Calculated properties

Q: What does LAK on r²SCAN geometries give for an O atom (bonded to 2 In, 1 Ga and 1 Zn; 2.47 Å from the defect) at an O vacancy holding one H (charge -1; as H on metal; the missing O was bonded to 2 In and 1 Ga; nearest metals Ga at 2.1 Å, Ga at 2.3 Å, In at 2.6 Å, In at 2.8 Å and In at 3.5 Å) in glassy InGaZnO4 (remark: such values missed their lab check; a learned potential made the glass; it may ionize in a larger cell; metals trap two of the electrons, and in HSE06 such forms are almost never as stable as charge +1)?
A: The oxygen-17 quadrupolar coupling C_Q is 2.71 MHz.